Simulation summary

## Sc4Pt3Ga [R-3m, #166], In incorporated on the Ga sublattice, sublattice concentration 1/4
HSE06 hybrid DFT results
substitution energy: 0.47 eV

## Sc2S3 [Fddd], Mo substituting for Sc (site 1 of 2), 1 in 16
SevenNet-l3i5 (machine-learned potential) results
substitution energy: 3.72 eV

## BaBi3 [Pm-3m, #221], Si incorporated on the Bi sublattice, sublattice concentration 1/24
r2SCAN+SOC results
remark: doubtful: the cell's symmetry or starting geometry may have kept it from a lower structure
substitution energy: 1.57 eV

## Au5Ag [P4/mmm, #123], Pt incorporated on the Ag sublattice, sublattice concentration 1/4
HSE06 hybrid DFT results
substitution energy: 0.07 eV

## α-As2Se3, Co incorporated on the As sublattice (site 1 of 2), sublattice concentration 1/16
rVV10 results
substitution energy: 1.04 eV

## K2NiF4-type Ca2SiO4 [I4/mmm], H substituting for O (next to 2 Si), 1 in 20
r2SCAN meta-GGA results
substitution energy: 6.99 eV

## V3Mo3B4 [C2, #5], Cr incorporated on the vanadium sublattice (6-fold site), sublattice concentration 1/9
DFT (PBEsol) results
substitution energy: 0.88 eV

## TiRh3In2 [P4/mmm, #123], Hf incorporated on the Ti sublattice, sublattice concentration 1/4
r2SCAN meta-GGA results
substitution energy: -0.18 eV

## TaNb2Mo3 [Cmm2, #35], Zr incorporated on the Ta sublattice, sublattice concentration 1/4
DFT (PBEsol) results
substitution energy: 0.60 eV

## AlB2-type YB2 [P6/mmm], Pb substituting for Y, 1 in 8
r2SCAN+SOC results
substitution energy: 4.29 eV

## GaAl2N3 [P4/nmm, #129], O incorporated on the N sublattice (next to 5 Al and 1 Ga), sublattice concentration 1/24
r2SCAN+D3(BJ) results
substitution energy: -0.89 eV

## HfSTe [P-3m1], Sb substituting for Te, 1 in 8
DFT-LDA results
remark: doubtful: it includes the strain energy of another functional's geometry
substitution energy: 1.30 eV

## InGa5Sb6 [P2, #3], Sn incorporated on the Sb sublattice (next to 3 Ga and 1 In), sublattice concentration 1/12
r2SCAN meta-GGA results
remark: doubtful
substitution energy: 0.71 eV

## SrWO4 [C2/c], Ca substituting for Sr, 1 in 4
HSE06 hybrid DFT results
remark: doubtful: it includes the strain energy of another functional's geometry
substitution energy: 0.26 eV

## In8N3As5 [I-4m2], S substituting for As (site 2 of 2), 1 in 10
r2SCAN+SOC results
remark: doubtful: it includes the strain energy of another functional's geometry
substitution energy: -1.40 eV

## V5S8 [C2/m, #12], Zn incorporated on the vanadium sublattice (site 1 of 3), sublattice concentration 1/10
PET-OMat-S (machine-learned potential) results
substitution energy: 1.36 eV

## Y4Ag [I4/m, #87], Au incorporated on the Ag sublattice, sublattice concentration 1/5
HSE06 hybrid DFT results
substitution energy: -1.15 eV

## PdGeS2Se [C2/m, #12], P incorporated on the S sublattice (2-fold site), sublattice concentration 1/12
rVV10 results
substitution energy: 1.52 eV

## MoSi2-type Au2Al [I4/mmm, #139], Zn incorporated on the Al sublattice, sublattice concentration 1/16
HSE06 hybrid DFT results
substitution energy: 0.51 eV

## Sr2HfTiO6 [C2/m, #12], In incorporated on the Ti sublattice, sublattice concentration 1/4
DFT (PBEsol) results
substitution energy: 7.22 eV

## MgIn2Ga2 [P4/mbm, #127], Tl incorporated on the In sublattice, sublattice concentration 1/12
r2SCAN+D3(BJ)-ATM+SOC results
substitution energy: 0.25 eV

## YNiP2 [I-4m2, #119], Se incorporated on the P sublattice, sublattice concentration 1/18
PET-OMat-S (machine-learned potential) results
substitution energy: 0.33 eV

## NaNCO [R3m, #160], P incorporated on the N sublattice, sublattice concentration 1/8
DFT-LDA results
remark: doubtful: it includes the strain energy of another functional's geometry
substitution energy: 2.63 eV

## Ca2Rh4NiB4 [Fmmm, #69], Cu incorporated on the Rh sublattice (site 1 of 2), sublattice concentration 1/12
r2SCAN meta-GGA results
substitution energy: 1.68 eV

## MgPd9Cu2 [P4/mmm, #123], Zn incorporated on the Cu sublattice, sublattice concentration 1/8
HSE06 hybrid DFT results
substitution energy: -1.22 eV

## Rb2OsF2Br4 [C2/m, #12], vanadium incorporated on the Os sublattice, sublattice concentration 1/4
r2SCAN+D3(BJ)-ATM results
remark: doubtful: it includes the strain energy of another functional's geometry
substitution energy: -4.47 eV

## Sn2Ge3Si3 [Amm2], As substituting for Sn, 1 in 8
r2SCAN+rVV10+SOC results
substitution energy: 0.33 eV

## Zn7Al [P-6m2, #187], In incorporated on the Zn sublattice (site 3 of 3), sublattice concentration 1/21
MACE-MPA-0 (machine-learned potential) results
substitution energy: 0.55 eV

## C6NH6Br3 [P21/m, #11], I incorporated on the Br sublattice (site 1 of 3), sublattice concentration 1/6
DFT-LDA results
remark: doubtful: it includes the strain energy of another functional's geometry
substitution energy: 0.32 eV

## Ca4OCl6 [P63mc, #186], N incorporated on the O sublattice, sublattice concentration 1/4
HSE06 hybrid DFT results
remark: doubtful: it includes the strain energy of another functional's geometry
substitution energy: 6.03 eV

## Mg2TiO4 [P4122, #91], Pt incorporated on the Mg sublattice (6-fold site), sublattice concentration 1/8
vdW-DF results
remark: doubtful: it includes the strain energy of another functional's geometry
substitution energy: 6.95 eV

## BaH5O3Br [P4/nmm, #129], N incorporated on the O sublattice (1-fold site), sublattice concentration 1/12
HSE06+D3(BJ) results
remark: doubtful: it includes the strain energy of another functional's geometry
substitution energy: 4.90 eV